crystal, space group, system, theory, remark, result
gaseous Ru(acac)⁻, -, "quintet, anion of: (acetylacetonato)ruthenium", B2GP-PLYP-D3(BJ)//ωB97X-D3(BJ), "the triplet is spin-contaminated, so the true gap may differ much", ΔE(quintet → triplet) excluding zero-point energy 0.35 eV
reaction NiCp(NO)* + H* → Ni(NO)* + CpH* on Ni-terminated δ-Ni2Si(100) (axes b < a < c), -, -, r2SCAN+rVV10//rev-vdW-DF2, "the same calculation in rev-vdW-DF2 missed its lab check; the saddle is only one stage's, and another may be higher; DFT didn't follow the whole path", activation energy E_a (reference: reactants adsorbed separately) 0.57 eV
two-atom system of uncharged O and Tc in free space, -, "lowest potential curve found, separated-atom asymptote set to zero", scalar-relativistic r2SCAN, not checked against measurements; r2SCAN's free Tc atom has a configuration that isn't the lowest in CCSD(T), E_int at R = 0.8 Å 113.1 eV; E_int at R = 0.9 Å 61.26 eV; E_int at R = 1 Å 32.48 eV; E_int at R = 1.1 Å 15.94 eV; E_int at R = 1.2 Å 6.223 eV; E_int at R = 1.3 Å 0.595 eV
a-SiO2 functionalized with OH at 4.1 groups/nm², -, "C atom (in C4H12NSi; bonded to N and 3 C) of the adsorbed product of the step O-H* + SiH2(NHtBu)2 → O-SiH2(NHtBu)* + tBuNH2, θ = 0.69 nm⁻²", HSE06 ΔSCF on r2SCAN+rVV10 geometries, "not checked against measurements; one small patch, and a learned potential made the glass; the surface is metastable, as it has a lower form; the product may have lower forms", core-level C 1s binding-energy shift (relative to C bonded to N and 3 C in gaseous SiH2(NHtBu)2) 0.21 eV
the reaction MoI2* + H* → MoI* + HI* on Si-terminated tetragonal MoSi2(112), -, -, rev-vdW-DF2, this method puts whole depositions too far uphill, reaction energy at infinite separation of the adsorbed species 1.93 eV
amorphous InGaO_x (In/Ga = 1/2), -, "O atom (bonded to 1 In and 3 Ga at 1.91 to 2.36 Å), no defects, quench #1", HSE06 on r2SCAN geometries, such values missed their lab check; a learned potential made the glass, nuclear quadrupole coupling constant C_Q of ¹⁷O 4.86 MHz
WH2F2 → WHF2 + H (gas phase), -, -, r2SCAN-D4//ωB97X-D3(BJ), not checked against measurements; a ground state's spin is unsure, dissociation energy at 0 K 3.00 eV
an isolated pair of neutral Se and W atoms, -, "lowest electronic state found, relative to the separate atoms", scalar-relativistic Hartree-Fock, "not checked against measurements; lacks spin-orbit coupling, which matters here", E_int at R = 1.6 Å 14.14 eV; E_int at R = 1.8 Å 4.295 eV; E_int at R = 2 Å 0.180 eV; E_int at R = 2.2 Å -1.213 eV
amorphous In-Ga-Zn-O (In:Ga:Zn = 1:2:1), -, "O atom (bonded to 2 Ga and 1 Zn at 1.87 to 2.01 Å), no defects, quench #1", r2SCAN with semicore states, such values missed their lab check; a learned potential made the glass, nuclear quadrupole coupling constant C_Q of ¹⁷O 4.27 MHz
dissociation of adsorbed SiH2Cl into SiH2* and Cl* on Si-terminated Mo5Si3(110), -, -, harmonic transition-state theory on RPBE//rev-vdW-DF2, -, "log10 of the forward rate constant in s⁻¹ at 200 °C 3.4; log10 of the forward rate constant in s⁻¹ at 300 °C 5.1; log10 of the forward rate constant in s⁻¹ at 400 °C 6.3; log10 of the site-normalized backward rate constant in s⁻¹ at unit coverages, 300 °C 5.1"
the gas-phase reaction [ZnCl(OH)]2 → 2 ZnCl(OH), -, -, ωB97M-V//PBE0-D3(BJ), not checked against measurements, dissociation enthalpy ΔH at 298 K 170.9 kJ/mol; Gibbs free energy of reaction at 298 K and 1 bar 121 kJ/mol; Gibbs free energy of reaction at 500 K and 1 bar 86 kJ/mol; Gibbs free energy of reaction at 700 K and 1 bar 51 kJ/mol
gaseous GaOF, -, name: fluorooxogallium, ωB97X-D3(BJ), -, ZPVE 0.129 eV
solid La2(C4H14NSi2)6 (C4H14NSi2 has SMILES C[SiH](C)[N-][SiH](C)C), -, "molecular solid crystallizing in P-1, primitive cell containing 2 formula units", PBE0-D4//rev-vdW-DF2, "the same calculation in rev-vdW-DF2 missed its lab check on differences between like compounds; melting and decomposition are ignored; this method overstates metal-organics' vapor pressures, on average over tenfold", log10(p_vap/Pa) at 25 °C -6.1; log10(p_vap/Pa) at 125 °C 1.1; log10(p_vap/Pa) at 175 °C 3.5; log10(p_vap/Pa) at 225 °C 5.3; sublimation temperature T_sub at a vapour pressure of 1 mmHg 419 K
"Y-substituted AlN in the layered hexagonal phase, kept flat, with Y at 16.7% cation-site occupancy", -, "lattice-matched in plane to wurtzite (0001), biaxially strained by -3%, one SQS supercell (Al40Y8N48)", r2SCAN+rVV10, not checked against measurements, energy relative to the wurtzite film 565.6 meV per formula unit
CH4 adsorbed on bare Mo(110), -, "coverage 0.89 per nm², intact", vdW-DF2, the same calculation in r2SCAN+rVV10 missed its lab check, E_ad (negative values indicate attraction to the surface) -0.11 eV
Gd-substituted wurtzite Al0.67Sc0.33N (4.17% cation-site substitution), -, "fully relaxed, single Al30Sc16Gd2N48 SQS", HSE06 on r2SCAN+rVV10 geometries, this method missed its lab check; 4f levels left out, calculated bandgap energy (counting any defect levels) 4.4 eV
the gas-phase dissociative electron attachment e⁻ + V(O)H2 → V(O)H + H⁻, -, -, ωB97M-V//ωB97X-D3(BJ), not checked against measurements, thermodynamic threshold energy at 0 K 1.60 eV
unfunctionalized Cu2O(111), -, "ordered monolayer of the thiol C11H22S (R-SH → RS* + H*, R = undec-10-enyl, H* on a surface anion)", r2SCAN+rVV10 on rev-vdW-DF2 geometries, "this kind of calculation missed its lab check; a non-stoichiometric surface may be more stable; at one density or more, the molecules pull a cation off the surface, and may etch it; at one density or more, includes a rearrangement of the surface", packing density with the lower energy per molecule (3.23 vs. 4.84) 3.23 molecules/nm²
Ta2N, P-31m, Ti migration by the interstitial mechanism, r2SCAN, "not checked against measurements; a lower, disordered structure isn't counted; a lower path may be missing", "activation energy for migration within the (001) plane 1.00 eV; E_m (3D) 1.04 eV; solution energy at the highest saddle point, relative to bulk Ti 7.94 eV"
r-TiO2 (rutile phase), -, "(101) film strained 25% of the way to the lattice of MoO2, space group P1, the ideal rutile cell's axes", PBEsol, the same calculation in r2SCAN+rVV10 missed its lab check; its symmetry isn't settled; r2SCAN+rVV10 missed a lab check of how strain shifts anatase's soft mode; undoped rutile TiO2 comes out much too soft, "soft phonon frequency for polarization along a 99 cm⁻¹; polar soft-mode frequency ω_SM along b 97 cm⁻¹; soft-mode wavenumber along c 80 cm⁻¹; soft-mode fraction of the ionic dielectric tensor component ε_ion,aa 0.12; soft-mode share of the b-axis lattice permittivity 0.27; soft-mode fraction of the ionic dielectric constant along c 0.41"
monoclinic zirconia, -, "(F_O + Si_Zr) complex, charge +1, on the O site with 3 Zr at 2.05 to 2.16 Å, atom: F with 2 Zr at 2.15 to 2.24 Å, 3 O at 2.57 to 2.75 Å and 1 Si at 2.59 Å, part of the defect", PBEsol ΔSCF on r2SCAN geometries, "such values missed their lab check, which had only other elements", F 1s core-level shift with respect to F_O in the +1 charge state -1.04 eV
3R-molybdenum disulfide, "R3m, rhombohedral", point defect Co_i, DD-RSH-CAM, -, "d_min(Co–S), q = +2 2.39 Å; d_min(Co–S), q = +1 2.35 Å"
the gas-phase reaction In(OiPr)3 + NH3 → In(NH2)(OiPr)2 + iPrOH, -, -, ωB97M(2)//PBE0-D3(BJ), not checked against measurements, enthalpy of reaction at 298 K 28.5 kJ/mol
amorphous In-Ga-Zn-O (In:Ga:Zn = 2:3:1), -, "O atom (bonded to 1 In, 1 Ga and 2 Zn; 2.84 Å from the defect) at an O vacancy (charge +2; the missing O was bonded to 1 In and 2 Ga; nearest metals In at 2.2 Å, Ga at 2.2 Å, Ga at 2.3 Å, In at 3.4 Å and Zn at 3.4 Å)", r2SCAN, "not checked against measurements; a learned potential made the glass; without the cell's charged background, about 0.2 eV higher per unit of positive charge; with the core hole its sign may differ", "O 1s BE shift (initial state only) vs. mean O BE of the defect-free film 0.49 eV; initial-state contribution to the O 1s binding energy shift, referenced to the same atom with no defect present 0.34 eV"
amorphous In-Ga-Zn oxide (In:Ga:Zn = 3:1:2), -, "In atom (with a share of the trapped electrons; neighbours O at 2.10, 2.19, 2.22 and 2.34 Å; nearest metal In at 2.81 Å; 3.29 Å from the defect) at interstitial H (charge -1; as a hydroxyl; nearest metals In at 2.6 Å, In at 2.7 Å, In at 3.0 Å, In at 3.0 Å and In at 3.1 Å)", LAK ΔSCF on r2SCAN geometries, "not checked against measurements; a learned potential made the glass; the structure isn't a minimum in HSE06; it may ionize in a larger cell; metals trap two of the electrons, and in HSE06 such forms are almost never as stable as charge +1; includes a lasting rearrangement of the glass; without the cell's charged background, about 0.2 eV higher per unit of positive charge", ΔE_B(In 3d) with respect to the pristine-film In average -0.79 eV
unsupported (111) nanosheet of 2 cation layers taken from the cubic P-43m polymorph of HfO2, -, adsorbate-free, one-shot HSE06 on r2SCAN+rVV10 orbitals and geometries, "not checked against measurements; the film left that phase as it relaxed, and what it became depends on the search; the k-mesh can miss a band edge", ionisation energy I (mean of top and bottom faces) 7.92 eV; E_ea averaged over the two sides 1.63 eV; calculated bandgap energy (counting any surface states) 6.3 eV
aqueous cleavage of the Si-O bond of Si(OSi(OH)3)F2-OSi(OH)3 (a cluster model of SiO2) by F⁻, -, "3 additional explicit water molecules, 1 M etchant, associative mechanism", LC-ωPBE-D3(BJ)/SMD//B3LYP-D4, this method missed its lab check, activation free energy at 25 °C (largest rise from the reactants or any earlier minimum) 46.1 kJ/mol; common logarithm of the transition-state theory (TST) rate per bond per second in 1 molar etchant at 25 °C 4.7
AlH(CH3)F* dissociation to AlHF* + CH3* on RuAl(100)-Al, -, -, rev-vdW-DF2, -, TS Al···C distance (bond cleavage) 3.67 Å; magnitude of the TS imaginary frequency with the slab atoms held fixed 212 cm⁻¹; net Bader charge of the adsorbate at the transition state -1.66 e; zero-point energy contribution to the forward activation barrier -0.07 eV
product complex of the gas-phase reaction Ru(C2H5)Cp(CO)2 + Si(NH2)4 → Ru(NH2)Cp(CO)2 + Si(NH2)3(CH2CH3), -, singlet; second reactant: a molecular model of an amino group; surface modeled: silicon nitride, ωB97X-D3(BJ), -, d(Si–C) for the bond formed by the reaction 1.87 Å; bond order (Mayer) of the Si–C bond formed on going from reactants to products 1.08
gas-phase reaction e + ZnFI → ZnI + F⁺ + 2e, -, -, ωB97M-V//ωB97X-D3(BJ), not checked against measurements, thermodynamic threshold energy at 0 K 22.52 eV
wurtzite GaN with Mg on 12.5% of the cation sites and Zr on 12.5% of the cation sites, -, "stress-free, one quasi-random Ga36Mg6Zr6N48 cell, uniform polarization reversal through the layered hexagonal structure", r2SCAN+rVV10, -, average anion displacement relative to the cations 1.214 Å; Z* of an anion averaged over its travel -3.00 e
4H-SiC, P63mc, "interstitial N next to interstitial O, 4H polytype, charge +1, Cs symmetry, local vibrational mode: the 2nd highest of 5 found about its light atoms", r2SCAN, -, fractional contribution to the mode kinetic energy from a C neighbour 1.45 Å away from the O of the defect 0.44; fraction of the mode's kinetic energy localized on the defect's O atom 0.26; fraction of the mode's kinetic energy localized on the defect's N atom 0.20; fractional contribution to the mode kinetic energy from a C neighbour 1.44 Å away from the N of the defect 0.02; fractional contribution to the mode kinetic energy from a Si neighbour 1.63 Å away from the N of the defect 0.02; angle of the mode eigenvector to the crystallographic c axis at the defect's oxygen atom 15 °